Zr + Pd system (two neutral atoms in free space), lab energies for Zr on stationary Pd, classical scattering off the repulsive wall of the lowest electronic state found / scalar-relativistic r2SCAN (remark: not checked against measurements) / nuclear contribution to the stopping cross section at 186 eV 422 eV Å² / nuclear contribution to the stopping cross section at 557 eV 838 eV Å² / nuclear contribution to the stopping cross section at 1857 eV 1630 eV Å² / nuclear contribution to the stopping cross section at 5572 eV 2610 eV Å²
an isolated pair of neutral Re atoms, lowest electronic state found, classical scattering by the repulsive part of the potential, Re striking Re at rest, by laboratory energy / scalar-relativistic r2SCAN (remark: not checked against measurements) / nuclear contribution to the stopping cross section at 200 eV 503 eV Å² / nuclear contribution to the stopping cross section at 600 eV 1050 eV Å² / nuclear contribution to the stopping cross section at 2000 eV 2150 eV Å² / nuclear contribution to the stopping cross section at 6000 eV 3830 eV Å²
Be + Ru system (two neutral atoms in free space), lab energies for Ru on stationary Be, classical scattering off the repulsive wall of the lowest electronic state found / scalar-relativistic r2SCAN (remark: not checked against measurements) / nuclear contribution to the stopping cross section at 1221 eV 392 eV Å² / nuclear contribution to the stopping cross section at 3664 eV 653 eV Å² / nuclear contribution to the stopping cross section at 12215 eV 980 eV Å² / nuclear contribution to the stopping cross section at 36644 eV 1230 eV Å²
an isolated pair of neutral Mn and Bi atoms, lowest electronic state found, classical scattering by the repulsive part of the potential, Mn striking Bi at rest, by laboratory energy / scalar-relativistic r2SCAN (remark: not checked against measurements) / nuclear contribution to the stopping cross section at 126 eV 206 eV Å² / nuclear contribution to the stopping cross section at 379 eV 385 eV Å² / nuclear contribution to the stopping cross section at 1263 eV 699 eV Å² / nuclear contribution to the stopping cross section at 3789 eV 1140 eV Å²
Cd + I system (two neutral atoms in free space), lab energies for I on stationary Cd, classical scattering off the repulsive wall of the lowest electronic state found / scalar-relativistic r2SCAN (remark: not checked against measurements) / nuclear contribution to the stopping cross section at 213 eV 587 eV Å² / nuclear contribution to the stopping cross section at 639 eV 1150 eV Å² / nuclear contribution to the stopping cross section at 2129 eV 2190 eV Å² / nuclear contribution to the stopping cross section at 6387 eV 3540 eV Å²
In + Xe system (two neutral atoms in free space), lab energies for In on stationary Xe, classical scattering off the repulsive wall of the lowest electronic state found / scalar-relativistic r2SCAN (remark: not checked against measurements) / nuclear contribution to the stopping cross section at 187 eV 549 eV Å² / nuclear contribution to the stopping cross section at 562 eV 1040 eV Å² / nuclear contribution to the stopping cross section at 1875 eV 1970 eV Å² / nuclear contribution to the stopping cross section at 5624 eV 3150 eV Å²
Ti + Sr system (two neutral atoms in free space), lab energies for Sr on stationary Ti, classical scattering off the repulsive wall of the lowest electronic state found / scalar-relativistic r2SCAN (remark: not checked against measurements) / nuclear contribution to the stopping cross section at 283 eV 534 eV Å² / nuclear contribution to the stopping cross section at 849 eV 970 eV Å² / nuclear contribution to the stopping cross section at 2830 eV 1670 eV Å² / nuclear contribution to the stopping cross section at 8491 eV 2430 eV Å²
an isolated pair of neutral B and Nb atoms, lowest electronic state found, classical scattering by the repulsive part of the potential, Nb striking B at rest, by laboratory energy / scalar-relativistic r2SCAN (remark: not checked against measurements) / nuclear contribution to the stopping cross section at 959 eV 422 eV Å² / nuclear contribution to the stopping cross section at 2878 eV 720 eV Å² / nuclear contribution to the stopping cross section at 9594 eV 1080 eV Å² / nuclear contribution to the stopping cross section at 28783 eV 1380 eV Å²